DFT-PBE gives the TiPdSi2(100) surface (Pmn21, orthorhombic) (5.9 Å slab) a density of states within about 0.2 eV of the Fermi energy of 0.692 states/eV per atom. DFT-PBE gives the (100) surface of CrB-type YSi (Cmcm) (6.4 Å film) a density of states within about 0.2 eV of the Fermi energy of 0.983 states/eV per atom. DFT-PBE predicts that the HfTaC2(10-10) surface (R-3m, rhombohedral) (4.6 Å slab) has a density of states within about 0.2 eV of the Fermi energy of 0.585 states/eV per atom. DFT-PBE gives the Ni2PI(010) surface (Cm, monoclinic) (5.6 Å slab) a density of states within about 0.2 eV of the Fermi energy of 0.687 states/eV per atom. DFT-PBE gives the (10-10) surface of LiAuSn (P63/mmc) (4.1 Å film) a density of states within about 0.2 eV of the Fermi energy of 0.724 states/eV per atom. DFT-PBE predicts that ReRu3 (P63/mmc, hexagonal) has a density of states within about 0.2 eV of the Fermi energy of 0.681 states/eV per atom. DFT-PBE gives TaV4 (C2/m, monoclinic) a density of states within about 0.2 eV of the Fermi energy of 1.650 states/eV per atom. MS2 predicts that the Ba2P(10-11) surface (R-3m, rhombohedral) (3.9 Å slab) has a density of states within about 0.2 eV of the Fermi energy of 0.725 states/eV per atom. DFT-PBEsol gives the RuNiGaAl(110) surface (P4mm, tetragonal) (8.4 Å slab) a density of states within about 0.2 eV of the Fermi energy of 0.553 states/eV per atom. DFT-PBEsol predicts that the (111) surface of Au3Li (Pm-3m) (6.9 Å film) (remark: doubtful) has a density of states within about 0.2 eV of the Fermi energy of 0.411 states/eV per atom. BLYP gives the hexagonal nickel selenide(10-10) surface (P63/mmc, hexagonal) (6.3 Å slab) a density of states within about 0.2 eV of the Fermi energy of 0.899 states/eV per atom. DFT-PBEsol predicts that the L12 Fe3Pt(111) surface (Pm-3m, cubic) (8.6 Å slab) has a density of states within about 0.2 eV of the Fermi energy of 1.219 states/eV per atom, a spin polarization ratio near the Fermi energy of -76.92 % and a highest spin moment of any atom of 2.850 μ_B. DFT-PBEsol gives the Co2ZrSi2(100) surface (I4/mmm, tetragonal) (7.4 Å slab) a density of states within about 0.2 eV of the Fermi energy of 1.023 states/eV per atom. WC predicts that the (10-10) surface of PdTe2 (P-3m1) (10.6 Å film) (remark: doubtful) has a density of states within about 0.2 eV of the Fermi energy of 0.333 states/eV per atom. DFT-PBE predicts that the B2 ruthenium aluminide(110) surface (8.4 Å slab) has a density of states within about 0.2 eV of the Fermi energy of 0.850 states/eV per atom. MS2 gives an atomically thin sheet of NbSSe (P63mc, hexagonal) (2 monolayers) a density of states within about 0.2 eV of the Fermi energy of 0.862 states/eV per atom. DFT-PBE predicts that the MoW5(010) surface (Cmmm, orthorhombic) (13.5 Å slab) has a density of states within about 0.2 eV of the Fermi energy of 0.643 states/eV per atom. DFT-PBEsol predicts that InAlBi2 (Amm2) has a density of states within about 0.2 eV of the Fermi energy of 0.361 states/eV per atom and an average Fermi velocity of 9.646 10⁵ m/s. DFT-PBE gives the TiTa2(0001) surface (P-3m1, trigonal) (8.5 Å slab) a density of states within about 0.2 eV of the Fermi energy of 1.673 states/eV per atom. DFT-PBEsol gives the TiClF(11-20) surface (P63/mmc, hexagonal) (4.0 Å slab) a density of states within about 0.2 eV of the Fermi energy of 0.952 states/eV per atom, a spin polarization ratio near the Fermi energy of 90.93 % and a highest spin moment of any atom of 1.307 μ_B. DFT (LDA) gives the PdMg3(111) surface (Pm-3m, cubic) (7.2 Å slab) (remark: doubtful) a density of states within about 0.2 eV of the Fermi energy of 0.515 states/eV per atom. PBE+D3(BJ) gives Mn4Se3Te (Amm2) a density of states within about 0.2 eV of the Fermi energy of 0.560 states/eV per atom, a spin polarization ratio near the Fermi energy of 42.64 % and a highest spin moment of any atom of 1.560 μ_B. r2SCAN+SOC predicts that PaPt3 (P63/mmc, hexagonal) has a density of states within about 0.2 eV of the Fermi energy of 0.444 states/eV per atom. r2SCAN+rVV10 predicts that the SrIn2Al2(100) surface (Imm2, orthorhombic) (9.4 Å slab) has a density of states within about 0.2 eV of the Fermi energy of 0.453 states/eV per atom.